With r2SCAN, we obtain for the Zr_Hf defect (next to 6 S) in a sheet of Hf₂SnS₅Se (1 in every 6 substituted) a computed max. energy gap near EF of 1.123 eV and a computed energy separation between the highest filled and lowest empty states of 1.123 eV.
Calculations on the Oᵢ⁰ defect in K₃TiNb₂O₉ in P-3m1 (30-atom host supercell, chemical potentials taken from the elemental phases) with HSE06 (remark: doubtful: it includes the strain energy of another functional's geometry) yield an energy of formation of -0.90 eV.
With r2SCAN, we obtain for the (100) surface plane of BaCa₃Pd in I4mm (5.7 Å slab) an E_vac − E_CBM of 2.38 eV.
With PBEsol, we obtain for the Arᵢ⁰ defect in Hf₆PdGa₂ in P-62m (27-atom host supercell) a DOS near EF (about ±0.4 eV) of 0.767 states/eV per atom.
With r2SCAN, we obtain for the (100) surface plane of Pt₅Cu₂Ga in Pbam (8.1 Å slab) a DOS near EF (about ±0.2 eV) of 0.801 states/eV per atom.
With PBEsol, we obtain for Fe5Rh3 in Im-3m a volume of 12.7 Å³ per atom.
With HSE06, we obtain for LaAg₂Si₂ in I4/mmm a DOS near EF (about ±0.4 eV) of 0.220 states/eV per atom.
With PBEsol, we obtain for the Pd_Co defect in TiCoNiAl in F-43m (1 in every 8 substituted) a substitution energy of -0.21 eV.
With SCAN+rVV10, we obtain for the Zr_V defect in cubic HfV₂O₇ in Pa-3 (1 in every 8 substituted) (remark: doubtful: it includes the strain energy of another functional's geometry) a substitution energy of 0.86 eV.
Calculations on MoPtNi2 in I-4m2 with r2SCAN yield a unit cell dimension a of 3.644 Å, a unit cell dimension c of 7.728 Å, a density of 13.22 g/cc, an average nearest-neighbor distance of 2.577 Å and a separation of the closest pair of atoms of 2.577 Å.
Calculations on the (010) surface plane of In₂AlAs₂Sb in Cm (10.8 Å slab) with TPSS (remark: doubtful: it includes the strain energy of another functional's geometry) yield a surface energy per unit area of 0.44 J/m^2.
Calculations on the (110) surface plane of TiRuRhAl in F-43m (8.5 Å slab) with optB88-vdW (remark: doubtful: it includes the strain energy of another functional's geometry) yield a surface energy per unit area of 2.52 J/m^2.
Calculations on Bi2AsTe in R-3m with PBEsol yield a computed bandgap energy of 0.00 eV.
With PBEsol+D3, we obtain for BiI2Br in P1 (remark: doubtful: it includes the strain energy of another functional's geometry) a ΔHf of -0.86 eV atom⁻¹.
Calculations on the (110) surface of Ba3LaO4 in Pmn21 (11.5 Å film) with LDA (remark: doubtful: it includes the strain energy of another functional's geometry) yield a surface energy per unit area of 0.37 J/m^2.
With PET-OMat-S (machine-learned potential), we obtain for the Zr_Hf⁰ defect (next to 9 Hf and 5 Pd) in ordered Hf₁.₅Zr₀.₅Pd in P4mm (24-atom host supercell, chemical potentials taken from the elemental phases) an energy of formation of 0.05 eV.